First-principles data

Within CCSD(T)//ωB97X-D3(BJ), gaseous B(SH)3 (name: tris(sulfanyl)borane) (remark: not checked against measurements; the ion is at best metastable) is found to have an electron affinity (adiabatic) of -0.09 eV and a vertical detachment energy of the anion of 0.94 eV.

A Ga atom (bonded to 4 O; 3.44 Å from the defect) at an O vacancy holding one H (charge -1; as H on metal; the missing O was bonded to 1 In and 2 Ga; nearest metals Ga at 1.5 Å, In at 1.6 Å, Ga at 2.3 Å, Ga at 3.3 Å and Zn at 3.6 Å) in amorphous In-Ga-Zn oxide (In:Ga:Zn = 1:4:1) was studied in LAK on r2SCAN geometries (remark: such values missed their lab check; a learned potential made the glass; metals trap two of the electrons, and in HSE06 such forms are almost never as stable as charge +1; the sign means little, as η is near 1), where its ⁷¹Ga NMR quadrupolar coupling parameter C_Q equals 4.3 MHz.

The etch step (*Ge)2(*GeH)GeH + HF(g) + H2O(g) → (*Ge)2GeHF + *GeH2 + H2O(g) (HF breaking the Ge-Ge dimer bond, with H2O as the proton's relay) on H-terminated Ge(100)-(2×1) (one H per dimer atom) (cell area 1.28 nm²) was studied in r2SCAN+rVV10, where its change Δp in the outward component of the cell's electric dipole moment from the starting surface to the activated complex equals 0.15 e Å, its transition-state Hirshfeld charge of the reacting fluorine atom equals -0.15 e, its transition-state Hirshfeld charge of the reacting oxygen atom equals -0.13 e and its dipole moment change Δμ_z per cell (z pointing out of the surface, after minus before the step, any volatile product removed) equals -0.17 e Å.

Within r2SCAN-D4/SMD//B3LYP-D4 with no outer waters, the reaction [Hf(OH)2(H2O)6]²⁺ + C2H2O4 ⇌ [Hf(C2O4)(H2O)6]²⁺ + 2 H2O in aqueous solution (ligand, in any protonation state: oxalate) (remark: not checked against measurements, and ωB97M-V/SMD's mean absolute error on binding constants is 8.1 log units) is found to have a decimal logarithm of the equilibrium constant K at 25 °C of 10.9.

the aqueous cleavage of the Si-O bond of Si(OSi(OH)3)2F-OSi(OH)3 (a cluster model of SiO2) by water (associative pathway in pure water, 3 extra explicit H2O) was studied in ωB97M-V/SMD//B3LYP-D4 (remark: this method missed its lab check), where its ΔG of the reactant complex vs. separated reactants (25 °C) equals -3.8 kJ mol⁻¹, its free-energy difference at 25 °C (first intermediate, an adduct, minus separated reactants) equals 47.3 kJ mol⁻¹, its G(TS2) − G(separated reactants) for H transfer at 25 °C equals 55.9 kJ mol⁻¹, its Gibbs free energy change from the separated reactants to the second intermediate, an adduct, at 25 °C equals 52.1 kJ mol⁻¹, its relative Gibbs energy of the third transition state (hydrogen transfer, 25 °C, separated reactants = 0) equals 53.5 kJ mol⁻¹ and its Gibbs energy ΔG at 25 °C of the third intermediate (an adduct) referenced to infinitely separated reactants equals 47.9 kJ mol⁻¹.

Within HSE06 ΔSCF on r2SCAN geometries, C on O's site in MgO in Fm-3m (charge +4, atom: C with 3 O at 1.47 Å and 4 Mg at 2.14 to 2.24 Å, part of the defect) (remark: such values missed their lab check) is found to have a C 1s core-level shift with respect to C_O in the -2 charge state of 12.87 eV.

Within scalar-relativistic LDA, an isolated pair of neutral Si and Ni atoms (lowest electronic state found, spin-unrestricted) (remark: unlike r2SCAN's) is found to have a net number of unpaired spins at a separation of 1.3 Å of 0.00.

gaseous CH3C(O)CHC(CH3)N was studied in ωB97M-V//ωB97X-D3(BJ) (remark: not checked against measurements), where its adiabatic ionization potential with rearrangement of the cation equals 5.66 eV.